The (001) surface of Sr3Ta2O8 in C2/c (ending in half a plane of Sr over O, from the bulk band edges) was studied in DFT (r2SCAN), where its E$_{vac}$ − E$_{VBM}$ equals 5.48 eV.

Within hybrid DFT (HSE06), orthorhombic Ge$_{3}$O$_{4}$ (100) in Pbam, orthorhombic (GeO-terminated, with O beneath, from the bulk band edges) is found to have an E$_{vac}$ − E$_{VBM}$ of 6.02 eV.

Within DFT (r2SCAN), triclinic Zr$_{3}$Y$_{4}$O$_{12}$ (112) in P-1, triclinic (O-terminated, with O and 4 O beneath, from the bulk band edges) is found to have an E$_{vac}$ − E$_{VBM}$ of 6.61 eV.

hexagonal Ru$_{2}$MgBa$_{3}$O$_{9}$ (10-10) in P6$_{3}$/mmc, hexagonal (terminated by a half layer of Ba$_{2}$Mg$_{2}$, with O beneath, from the bulk band edges) was studied in DFT (r2SCAN), where its E$_{vac}$ − E$_{VBM}$ equals 3.68 eV.

monoclinic nickel perrhenate (11-1) in C2/m, monoclinic (O-terminated, with O and O beneath, from the bulk band edges) was studied in r²SCAN+U+rVV10, where its E$_{vac}$ − E$_{VBM}$ equals 8.52 eV.

The (111) surface of HgWO4 in C2/c (ending in O over O and O, from the bulk band edges) was studied in hybrid DFT (HSE06), where its E$_{vac}$ − E$_{VBM}$ equals 8.26 eV.

Within hybrid DFT (HSE06), tetragonal SnBeAg$_{2}$S$_{4}$ (001) in I-42m, tetragonal (terminated by a half layer of Ag, with 2 S beneath, from the bulk band edges) is found to have an E$_{vac}$ − E$_{VBM}$ of 5.19 eV.

tetragonal MoMnSr$_{2}$O$_{6}$ (100) in I4/m, tetragonal (terminated by a half layer of O, with a half layer of O and Sr$_{2}$MnMoO$_{2}$ beneath, from the bulk band edges) was studied in r²SCAN+U, where its E$_{vac}$ − E$_{VBM}$ equals 4.24 eV.

Within DFT (r2SCAN), hexagonal Sr$_{3}$BO$_{3}$P (0001) in P6$_{3}$/mmc, hexagonal (terminated by a half layer of P, with Sr beneath, from the bulk band edges) is found to have an E$_{vac}$ − E$_{VBM}$ of 5.35 eV.

The (001) surface of K2SnCl4·H2O in Pnma (ending in 2 Cl over 2 K, from the bulk band edges) was studied in hybrid DFT (HSE06), where its E$_{vac}$ − E$_{VBM}$ equals 6.49 eV.

Within hybrid DFT (HSE06), rhombohedral magnesium selenide (11-20) in R3m, rhombohedral (MgSe-terminated, with MgSe beneath, from the bulk band edges) is found to have an E$_{vac}$ − E$_{VBM}$ of 6.90 eV.

Within r²SCAN+rVV10, monoclinic AlAgTeSe (010) in Cc, monoclinic (AlSe-terminated, with AgTe beneath, from the bulk band edges) is found to have an E$_{vac}$ − E$_{VBM}$ of 5.65 eV.

rhombohedral FeYSr$_{3}$O$_{6}$ (11-20) in R-3c, rhombohedral (terminated by 2 Sr, with 2 O beneath, from the bulk band edges) was studied in r²SCAN+U, where its E$_{vac}$ − E$_{VBM}$ equals 3.48 eV.

triclinic strontium pyrovanadate (010) (O-terminated, with 2 O beneath, from the bulk band edges) was studied in DFT (r2SCAN), where its E$_{vac}$ − E$_{VBM}$ equals 7.76 eV.

Within hybrid DFT (HSE06), rhombohedral WLa$_{6}$O$_{12}$ (0001) in R-3, rhombohedral (terminated by 3 O, with 3 O and 3 La beneath, from the bulk band edges) is found to have an E$_{vac}$ − E$_{VBM}$ of 6.43 eV.

The (010) surface of NaGaBr4 in Pnma (ending in half a plane of Br over NaGaBr2, from the bulk band edges) was studied in hybrid DFT (HSE06), where its E$_{vac}$ − E$_{VBM}$ equals 8.12 eV.

Within DFT (r2SCAN), orthorhombic FeCa$_{4}$N$_{4}$ (001) in Ibca, orthorhombic (N-terminated, with 2 Ca beneath, from the bulk band edges) is found to have an E$_{vac}$ − E$_{VBM}$ of 3.95 eV.

monoclinic Ga$_{2}$Sr$_{3}$As$_{4}$ (110) in C2/c, monoclinic (terminated by a half layer of Sr, with As beneath, from the bulk band edges) was studied in r²SCAN+rVV10, where its E$_{vac}$ − E$_{VBM}$ equals 3.05 eV.

Within hybrid DFT (HSE06), monoclinic GdBa$_{2}$Cl$_{7}$ (010) in P2$_{1}$/c, monoclinic (Ba-terminated, with Cl and Cl beneath, from the bulk band edges) is found to have an E$_{vac}$ − E$_{VBM}$ of 7.11 eV.

rhombohedral CrNaCs$_{2}$F$_{6}$ (0001) in R-3m, rhombohedral (terminated by a half layer of Na, with CsF$_{3}$ beneath, from the bulk band edges) was studied in r²SCAN+U, where its E$_{vac}$ − E$_{VBM}$ equals 3.79 eV.

monoclinic Al$_{2}$GaCu$_{3}$Se$_{6}$ (111) in C2, monoclinic (terminated by 3 Cu, with 3 Se, 3 Cu, 3 Se and 3 Al beneath, from the bulk band edges) was studied in DFT (r2SCAN), where its E$_{vac}$ − E$_{VBM}$ equals 5.13 eV.

Within hybrid DFT (HSE06), antifluorite magnesium germanide (110) (Mg$_{2}$Ge-terminated, with Mg$_{2}$Ge beneath, from the bulk band edges) is found to have an E$_{vac}$ − E$_{VBM}$ of 4.09 eV.

Within hybrid DFT (HSE06), tetragonal ordered Ba$_{0.5}$Sr$_{0.5}$TiO$_{3}$ (100) in P4/mmm, tetragonal (BaSrO$_{2}$-terminated, with Ti$_{2}$O$_{4}$ beneath, from the bulk band edges) is found to have an E$_{vac}$ − E$_{VBM}$ of 4.01 eV.

Within hybrid DFT (HSE06), the (11-3) triclinic Y6OsI10 surface in P-1 (outermost layer 4 I (out of Y4OsI10), subsurface Y, Y4OsI6 (out of Y4OsI10) and Y, from the bulk band edges) is found to have an E$_{vac}$ − E$_{VBM}$ of 4.52 eV.